Computed values

DFT-r2SCAN gives an In atom (bonded to 4 O and 1 H; to 4 O without the defect; 2.03 Å from the defect) at an O vacancy holding one H (charge -1; as H on metal; the missing O was bonded to 2 In and 2 Zn; nearest metals Zn at 1.9 Å, In at 2.1 Å, In at 2.1 Å, Zn at 2.5 Å and In at 3.2 Å) in amorphous In-Ga-Zn oxide (In:Ga:Zn = 5:1:6) (remark: such values missed their lab check, which had only other elements; a learned potential made the glass; it may ionize in a larger cell; metals trap two of the electrons, and in HSE06 such forms are almost never as stable as charge +1) a QCC C_Q for In-115 of 219 MHz and a quadrupolar asymmetry of 0.27.

DFT-r2SCAN gives an In atom (bonded to 6 O; 3.80 Å from the defect) at interstitial H (charge +1; as a hydroxyl; nearest metals In at 2.4 Å, In at 2.6 Å, In at 2.7 Å, In at 2.7 Å and Ga at 2.9 Å) in amorphous In-Ga mixed oxide with a molar In-to-Ga ratio of 2:1 (remark: such values missed their lab check, which had only other elements; a learned potential made the glass) a QCC C_Q for In-115 of 207 MHz and a quadrupolar asymmetry of 0.25.

LAK on r²SCAN geometries predicts that an In atom (bonded to 6 O; 3.52 Å from the defect) at an O vacancy holding one H (charge -1; as H on metal; the missing O was bonded to 2 In and 1 Zn; nearest metals Zn at 1.8 Å, In at 2.1 Å, In at 2.3 Å, In at 3.3 Å and In at 3.4 Å) in non-crystalline In–Ga–Zn oxide with [In]:[Ga]:[Zn] = 2:1:3 (remark: such values missed their lab check, which had only other elements; a learned potential made the glass; metals trap two of the electrons, and in HSE06 such forms are almost never as stable as charge +1; includes a lasting rearrangement of the glass) has a QCC C_Q for In-115 of -165 MHz.

LAK on r²SCAN geometries gives an In atom (bonded to 5 O; to 6 O without the defect; 3.53 Å from the defect) at interstitial H (charge -1; as H on metal; nearest metals In at 1.7 Å, Ga at 2.7 Å, Zn at 3.0 Å, Zn at 3.3 Å and Ga at 3.5 Å) in low-density amorphous structure of InGaZnO4 at 5.24 grams per cubic centimetre (remark: such values missed their lab check, which had only other elements; a learned potential made the glass; usually not the lowest form at this charge) a QCC C_Q for In-115 of -189 MHz.